Simulation summary

Within r²SCAN, monoclinic N₃TiW (space group No. 8) is found to have a computed band gap of 0.00 eV.

Within r2SCAN+rVV10, monoclinic Al₂HfSe₅ (space group No. 11) is found to have a ΔE_f of -1.18 eV per atom.